1. InS$_6$Sb$_3$ [P2$_1$/m, monoclinic], holes in the valence band: r2SCAN with spin–orbit coupling (remark: The undoped crystal's own electrons and holes change the coefficient by 10 μV/K or more up to 10¹⁸ per cm³ at 900 K, and the second set's often at heavier doping and lower temperature too. Those values hang on the gap, and on giving electrons and holes the same relaxation time. r2SCAN usually makes a gap too narrow. HSE06 gives these bands a gap of 1.72 eV) Seebeck coefficient α for a doping density of 1e+18/cm³ at 300 K 613 μV/K, Seebeck coefficient α for a doping density of 1e+19/cm³ at 300 K 415 μV/K, Seebeck coefficient α for a doping density of 1e+20/cm³ at 300 K 222 μV/K, Seebeck coefficient α for a doping density of 1e+21/cm³ at 300 K 61 μV/K
2. BaCF$_2$MnO$_3$ [P6$_3$/m, hexagonal]: r2SCAN+U barium phonon band centre 88 cm-1, manganese phonon band centre 195 cm-1, carbon phonon band centre 1019 cm-1, oxygen phonon band centre 507 cm-1, fluorine phonon band centre 224 cm-1